First-principles data

Task: estimate the HSE06 hybrid DFT result for In_Al near the a-Al2O3/a-InGaZn4O7 interface (5.1 Å from interface 2 in a-Al2O3, coordinated by 5 O) (remark: one site in one model; shallow levels aren't counted).
Answer: stable charge across the gap of amorphous InGaZn4O7 0.00 e

Task: estimate the HSE06 hybrid DFT result for W_Hf near the a-HfO2/a-InGaZn4O7 interface (0.6 Å from interface 1 in a-HfO2, coordinated by 5 O) (remark: one site in one model; shallow levels aren't counted).
Answer: stable charge across the gap of amorphous InGaZn4O7 2 e